| compound | space group | theory | result |
|---|---|---|---|
| NbTaWMo | Pmmm | r2SCAN meta-GGA | resistivity at 300 K 5 μΩ cm |
| Hf6N2O | P-31m | DFT (PBEsol) | lowest optical phonon at the zone centre (negative if imaginary) 98.87 cm⁻¹ |